At the WC level, the mercury zinc telluride HgZn4Te5 (I-4m2, #119) shows an electron effective mass of 0.06 m0.